Computed values

CuScO<sub>2</sub> (space group P6<sub>3</sub>/mmc), cell parameters taken from CuGaO<sub>2</sub> / PBE / lowest zone-center optical phonon frequency (negative if imaginary): 32.37 cm-1
TiCoNiAl (space group Pmmm) / MACE-MPA-0 (machine-learned potential) (remark: doubtful: it relaxed to a cell whose proportions differ from the given one's by over 8%) / lowest zone-center optical phonon frequency (negative if imaginary): 141.9 cm-1
ilmenite-type LiAsO<sub>3</sub>, (0001) plane strained biaxially by +0.8% / PBEsol / lowest zone-center optical phonon frequency (negative if imaginary): 198.3 cm-1 / relative permittivity ε<sub>r</sub> (electronic contribution, averaged over directions): 3.650 / zero-frequency electronic refractive index (directional average): 1.911 / optical birefringence (extraordinary minus ordinary): -0.238
AuPdGa<sub>2</sub> (space group Fm-3m) / MACE-MPA-0 (machine-learned potential) / lowest zone-center optical phonon frequency (negative if imaginary): 56.82 cm-1